{"compound": "Y3Pt2Ni", "space_group": "P4/mmm", "method": "optB86b-vdW", "remark": "doubtful: it includes the strain energy of another functional's geometry", "E_form [eV per atom]": -0.96}
{"compound": "ordered Ba0.5Sr0.5SeO3", "space_group": "#148", "system": "neutral Se interstitial, supercell size: 30 atoms", "method": "DSH", "calculated largest gap near E_F [eV]": 6.070, "calculated electronic gap between occupied and empty levels [eV]": 6.070}
{"compound": "In3GaNAs3", "space_group": "#1", "method": "r2SCAN", "unit-cell parameter a [Å]": 4.048, "unit-cell edge length b [Å]": 7.000, "lattice constant c [Å]": 7.016, "mass per unit volume [g cm⁻³]": 5.782, "mean NN distance [Å]": 2.328, "average distance from N to its 4 nearest neighbors [Å]": 2.219}
{"compound": "ordered GaTe0.5Se0.5", "space_group": "#62", "system": "freestanding sheet, 1L", "method": "PBEsol+D3", "electron effective mass [m_0]": 0.17}
{"compound": "La2NiS", "space_group": "#63", "method": "HSE06", "DOS near E_F (about ±0.4 eV) [states/eV per atom]": 0.596}
{"compound": "ordered In0.5Al0.5P0.5As0.5", "space_group": "#25", "method": "HSE06", "calculated band gap [eV]": 1.88}
{"compound": "Nb2O3 (niobium(III) oxide)", "space_group": "#15", "system": "Ta substitutional on Nb, 12.5% Ta-doped", "method": "HSE06", "DOS near E_F (about ±0.4 eV) [states/eV per atom]": 0.148}
{"compound": "Sc5RuPd4(110) surface", "space_group": "#123", "system": "film thickness 9.1 Å", "method": "PBEsol", "calculated band gap [eV]": 0.00}